DFT results

According to B3LYP+SOC, CsAuC2 (space group P4/mmm) has a lowest ω_opt(Γ) (< 0 if imaginary) of 22.76 cm⁻¹.
At the MACE-MPA-0+D3(BJ) (machine-learned potential) level, Sr3Ca5As4 (space group C2) (sheared by +2.25% between the [010] and [001] axes) shows a lowest ω_opt(Γ) (< 0 if imaginary) of 45.25 cm⁻¹.
At the PET-OMat-S (machine-learned potential) level, SrCrF6 (space group R-3) (remark: doubtful: it relaxed to a cell whose proportions differ from the given one's by over 8%) shows a lowest ω_opt(Γ) (< 0 if imaginary) of 81.33 cm⁻¹.
According to DFT (PBEsol), L12 Pt3Ag (uniaxially strained by +1.6% along [001], zero transverse strain) has a lowest ω_opt(Γ) (< 0 if imaginary) of 117.5 cm⁻¹.
According to r2SCAN meta-GGA, CaPdAlSi2 (space group I-4m2) (+1.2% biaxial strain in the (100) plane) has a lowest ω_opt(Γ) (< 0 if imaginary) of 85.67 cm⁻¹.
According to DFT (PBEsol), ZrHf2Mo (space group P4/mmm) has a lowest ω_opt(Γ) (< 0 if imaginary) of 74.20 cm⁻¹.
At the DFT (PBEsol) level, MgZnO2 (space group Pmmn) (at 12 GPa) shows a lowest ω_opt(Γ) (< 0 if imaginary) of 147.8 cm⁻¹, a directionally averaged lattice thermal conductivity κ_L at room temperature of 20.06 W m⁻¹ K⁻¹ and an average lattice thermal conductivity of the isotopically pure crystal at room temperature of 20.54 W m⁻¹ K⁻¹.
According to PET-OMat-S (machine-learned potential), HfMo2N (space group Cmmm) has a lowest ω_opt(Γ) (< 0 if imaginary) of 90.23 cm⁻¹.
At the HISS level, MnCu2Al Heusler alloy (space group Fm-3m) shows a lowest ω_opt(Γ) (< 0 if imaginary) of 128.5 cm⁻¹.
According to HSE06 hybrid DFT, Cu3NiAl8 (space group Pm-3m) has a lowest ω_opt(Γ) (< 0 if imaginary) of 157.4 cm⁻¹.
According to r2SCAN meta-GGA, Ga5AlAs4Sb2 (space group Pmm2) has a lowest ω_opt(Γ) (< 0 if imaginary) of 50.56 cm⁻¹.
According to DFT (PBEsol), LaTlSe2 (space group P6_3/mmc) has a lowest ω_opt(Γ) (< 0 if imaginary) of 34.18 cm⁻¹, a direction-averaged optical dielectric constant of 8.074, a directionally averaged lattice thermal conductivity κ_L at room temperature of 1.101 W m⁻¹ K⁻¹, a κ_L (⊥ c, 300 K) of 1.264 W m⁻¹ K⁻¹, a lattice thermal conductivity parallel to c (300 K) of 0.775 W m⁻¹ K⁻¹ and an average lattice thermal conductivity of the isotopically pure crystal at room temperature of 1.106 W m⁻¹ K⁻¹.